DFT results

According to SevenNet-0 (machine-learned potential), WReO6 in P4/mmm (+1.5% biaxial strain in the (001) plane, other dimensions held) has a strain energy per atom of 12.29 meV per atom and a mean in-plane stress σ∥ (positive = tensile) of 9.065 GPa.
According to PET-MAD-S 1.6 (machine-learned potential), Hg2AsI in R3m, #160 ((0001) plane strained biaxially by -0.8%) has a strain energy per atom of 1.165 meV per atom and a mean in-plane stress σ∥ (positive = tensile) of -0.671 GPa.
At the DFT (PBE) level, bismuth antimonate in Cmmm, #65 ([010] axis strained uniaxially by +1.6%) shows a strain energy per atom of 2.096 meV per atom and a uniaxial stress (tension positive) of 3.055 GPa.
According to DFT-LDA, ordered AlP0.5As0.5 in P3m1, #156 ([11-20] axis strained uniaxially by +0.5%) has a strain energy per atom of 0.197 meV per atom and a uniaxial stress (tension positive) of 0.591 GPa.
According to r2SCAN+rVV10, zinc tin nitride in R3m, #160 ((0001) plane strained biaxially by +2%) has a strain energy per atom of 10.78 meV per atom and a mean in-plane stress σ∥ (positive = tensile) of 6.275 GPa.
According to rVV10, zinc monoxide in P4/mmm, #123 ((001) plane strained biaxially by +2.4%) has a strain energy per atom of 23.00 meV per atom and a mean in-plane stress σ∥ (positive = tensile) of 9.977 GPa.
According to PET-MAD-S 1.6 (machine-learned potential), rock-salt VC in Fm-3m (+1.6% biaxial strain in the (001) plane) has a strain energy per atom of 8.193 meV per atom and a mean in-plane stress σ∥ (positive = tensile) of 8.886 GPa.
According to DFT (PBEsol), Zn2SnGeO6 in R3, #146 ((10-10) plane strained biaxially by -0.75%) has a strain energy per atom of 1.315 meV per atom and a mean in-plane stress σ∥ (positive = tensile) of -2.531 GPa.
At the MACE-MPA-0 (machine-learned potential) level, a 2D form of ordered Sn0.5Ge0.5O (+2.4% uniaxial strain along the shortest lattice vector, other dimensions fixed) shows a strain energy per atom of 1.336 meV per atom and an in-plane uniaxial stress (+ tensile, − compressive) of 0.523 N/m.
According to DFT (PBE), calcium zirconium trioxide in Cm, #8 (-2.4% biaxial (010) strain at constant perpendicular cell length) has a strain energy per atom of 13.06 meV per atom and a mean in-plane stress σ∥ (positive = tensile) of -6.677 GPa.
According to PET-OMAD-S (machine-learned potential), tetragonal titanium(II) hydride (+1.6% biaxial (001) strain at constant perpendicular cell length) has a strain energy per atom of 3.290 meV per atom and a mean in-plane stress σ∥ (positive = tensile) of 4.648 GPa.
According to PET-MAD-S 1.6 (machine-learned potential), W2CoPtP2 (tungsten cobalt platinum phosphide) in Pmn2_1, #31 ((001) plane strained biaxially by -1%) has a strain energy per atom of 2.969 meV per atom and a mean in-plane stress σ∥ (positive = tensile) of -3.584 GPa.
According to SevenNet-0 (machine-learned potential), intermetallic Mo6PtAl in P-4m2, #115 (+3% uniaxial deformation along [100], cell otherwise fixed) has a strain energy per atom of 17.83 meV per atom and a uniaxial stress (tension positive) of 11.73 GPa.
At the PET-MAD-S 1.6+D3(BJ) (machine-learned potential) level, BiSbSeTe2 in C2/m, #12 ((100) plane strained biaxially by +1.5%) shows a strain energy per atom of 2.704 meV per atom and a mean in-plane stress σ∥ (positive = tensile) of 0.858 GPa.
At the MACE-MPA-0 (machine-learned potential) level, Pd2Au3Cu2Si3 (palladium gold copper silicide) in P2/m, #10 ([010] axis strained uniaxially by -0.8%) shows a strain energy per atom of 0.218 meV per atom and a uniaxial stress (tension positive) of -0.570 GPa.
At the PET-OMat-S (machine-learned potential) level, HfZr2TiO8 in C222 (+0.8% uniaxial strain along [001]) shows a strain energy per atom of 0.382 meV per atom and a uniaxial stress (tension positive) of 1.086 GPa.
According to DFT-LDA, rock-salt lead monoselenide in Fm-3m, #225 ([110] axis strained uniaxially by +2%) has a strain energy per atom of 2.177 meV per atom and a uniaxial stress (tension positive) of 1.295 GPa.
At the DFT-LDA level, MoSeTe in P6_3mc, #186 ((0001) plane strained biaxially by +1.6%) shows a strain energy per atom of 6.401 meV per atom and a mean in-plane stress σ∥ (positive = tensile) of 2.984 GPa.
At the DFT (PBE) level, YLuAl2O6 (yttrium lutetium aluminum oxide) in P-3m1, #164 (+2% biaxial (0001) strain at constant perpendicular cell length) shows a strain energy per atom of 10.12 meV per atom and a mean in-plane stress σ∥ (positive = tensile) of 6.870 GPa.
At the PET-OMat-S (machine-learned potential) level, Sc2Ti2O7 (scandium titanium oxide) in C2/m, #12 ((010) plane strained biaxially by -0.75%) shows a strain energy per atom of 0.902 meV per atom and a mean in-plane stress σ∥ (positive = tensile) of -1.479 GPa.
According to DFT (PBEsol), rutile (titanium(IV) oxide) (shear strain of +4.5% between the [100] and [001] directions) has a strain energy per atom of 7.804 meV per atom and a shear stress component of 5.356 GPa.
At the Stillinger-Weber (force field) level, CdHgZn3S5 (cadmium mercury zinc sulfide) in R3m, #160 ((0001) plane strained biaxially by -0.8%) shows a strain energy per atom of 1.233 meV per atom and a mean in-plane stress σ∥ (positive = tensile) of -1.134 GPa.
At the MACE-MPA-0 (machine-learned potential) level, NiZnGa4 in C2/m (-1.5% biaxial strain in the (001) plane) shows a strain energy per atom of 2.715 meV per atom and a mean in-plane stress σ∥ (positive = tensile) of -1.697 GPa.
At the DFT (PBE) level, ordered PtGe0.25Si0.75 in Pmc2_1, #26 (+2% uniaxial deformation along [010], cell otherwise fixed) shows a strain energy per atom of 4.523 meV per atom and a uniaxial stress (tension positive) of 4.628 GPa.
According to GFN1-xTB (tight binding), beta-copper monochloride ([11-20] axis strained uniaxially by -1%) has a strain energy per atom of 0.231 meV per atom and a uniaxial stress (tension positive) of -0.357 GPa.
At the SevenNet-l3i5 (machine-learned potential) level, spinel cobalt(II,III) sulfide (shear strain of +2.4% between the [110] and [001] directions) shows a strain energy per atom of 0.942 meV per atom and a shear stress component of 0.876 GPa.
At the DFT (PBE) level, alpha-quartz SiO2 in P3121 (+2% biaxial strain in the (11-20) plane) shows a strain energy per atom of 2.869 meV per atom and a mean in-plane stress σ∥ (positive = tensile) of 1.958 GPa.
At the PET-OMat-S (machine-learned potential) level, manganese gallium nitride in Pm-3m, #221 (+1.6% biaxial (001) strain at constant perpendicular cell length) shows a strain energy per atom of 4.694 meV per atom and a mean in-plane stress σ∥ (positive = tensile) of 3.986 GPa.
According to PBE+D3(BJ), ordered In0.75Ga0.25Se in P3m1, #156 ((10-10) plane strained biaxially by -2%) has a strain energy per atom of 4.119 meV per atom and a mean in-plane stress σ∥ (positive = tensile) of -1.231 GPa.
According to SevenNet-0 (machine-learned potential), Sr2HfRuO6 (strontium hafnium ruthenium oxide) in I4/m, #87 ((100) plane strained biaxially by +2%) has a strain energy per atom of 8.138 meV per atom and a mean in-plane stress σ∥ (positive = tensile) of 4.843 GPa.
At the PET-MAD-S 1.6 (machine-learned potential) level, GeSi5C5Sn in Cm, #8 (shear strain of +3.6% between the [100] and [010] directions) shows a strain energy per atom of 5.431 meV per atom and a shear stress component of 3.868 GPa.
According to PET-MAD-S 1.6 (machine-learned potential), a 2D form of SnSb2Te4 (under an in-plane biaxial strain of +0.75%) has a strain energy per atom of 0.640 meV per atom and an average in-plane stress σ2D (+ tensile, − compressive) of 0.581 N/m.